Calculated properties

With LAK, we obtain for TiPdSi (space group No. 62) a calculated Eg of 0.00 eV.
Calculations on SiGeS₄ (space group No. 164) (2 + 2 superlattice) with r2SCAN+D3(BJ) yield a formation energy per atom of -0.54 eV/atom.
Calculations on AuInGeSe₂S₂ (space group No. 5) (1 + 1 superlattice) with optB88-vdW yield a calculated Eg of 0.76 eV.
Calculations on Pt5Ru (space group Cmmm) with revTPSS yield a DOS within ~0.4 eV of EF of 1.460 states/eV per atom.
Calculations on Si₄N₄SO (space group No. 8) with SevenNet-l3i5 (machine-learned potential) yield a Debye temperature from elastic constants of 767.9 K.
With PBEsol, we obtain for CrMoAs₄ (space group No. 187) (1 + 1 superlattice) a 589 nm reflectivity of 46.88 %, a refractive index at 589 nm of 4.527, an optical extinction coefficient at a wavelength of 589 nm of 1.883, a refractive index at 193 nm of 1.422 and an optical extinction coefficient at a wavelength of 193 nm of 2.498.
Calculations on PdCuTe₄ (space group No. 10) with r²SCAN yield a formation energy per atom of -0.17 eV/atom.
Calculations on CdHfPd2 (space group Fm-3m) with HSE06 yield a DOS within ~0.4 eV of EF of 0.466 states/eV per atom.
With PBEsol, we obtain for Hf₂Fe₇ (space group No. 12) a calculated Eg of 0.00 eV.
Calculations on ZrTiNb4Cd2 (space group P-4m2) (1 + 1 superlattice) with r²SCAN yield a formation energy per atom of 0.10 eV/atom.
Calculations on Ti4V (space group I4/m) with r²SCAN yield a V/N of 16.5 Å3/atom.
With RPA@r2SCAN, we obtain for Cs2BiSbS4 (space group R3m) (1 + 1 superlattice) a formation energy per atom of -0.88 eV/atom.
With r²SCAN, we obtain for AgCuAuInBi₂ (space group No. 25) (1 + 1 superlattice) a V/N of 23.8 Å3/atom.
Calculations on TaNbRu2Co2Pt2 (space group Pmmm) (1 + 1 superlattice) with OFR2 (remark: doubtful: it includes the strain energy of another functional's geometry) yield a formation energy per atom of -0.41 eV/atom.
Calculations on YBiO4 (space group C2/c) with r²SCAN yield a V/N of 13.2 Å3/atom.
Calculations on Sc₂AgCu (space group No. 63) with LDA yield a DOS within ~0.4 eV of EF of 0.928 states/eV per atom.